Task: estimate the GFN1-xTB (tight binding) result for CSi₃ (P3m1, trigonal) ((0001) in-plane biaxial strain of +1%, no out-of-plane cell relaxation).
Answer: density of states within about 0.2 eV of the Fermi level 0.118 states/eV per atom, energy relative to the unstrained cell 2.379 meV/atom and mean in-plane stress, positive in tension 2.419 GPa

Q: What does PBE give for Co2SiO4 (Fd-3m) (-1.5% biaxial strain in the (001) plane)?
A: The density is 5.208 g/cm³, the mean distance to the nearest neighbour is 1.775 Å, the shortest distance from Si to its first shell of neighbours is 1.655 Å and the longest distance from Si to its first shell of neighbours is 1.655 Å.
In the lab, unstrained Co2SiO4 (spinel, Fd-3m) shows a density of 5.17 g/cm³.

Task: estimate the PBE result for CoNiSi4 (P4/mmm) (+1.5% biaxial strain in the (001) plane).
Answer: lattice constant a 3.878 Å, lattice constant c 5.288 Å, density 4.802 g/cm³, mean distance to the nearest neighbour 2.340 Å, shortest distance from Co to its first shell of neighbours 2.337 Å and longest distance from Co to its first shell of neighbours 2.337 Å

Task: estimate the PBE+D3(BJ) result for ScBi2SbTe6 (R3m) (+1.2% biaxial strain in the (0001) plane).
Answer: volume 32.3 Å³ per atom